Simulation summary

Formula	Space group	Case	Method	Remark	d(C–O) in the lowest-energy structure found [Å]
orthorhombic NiSi	Pnma	C-O pair (both atoms off-center substitutionals on Ni sites), MnP-type structure, 96-site supercell	r²SCAN	the two sharing one site, which wasn't tried, may be lower	2.54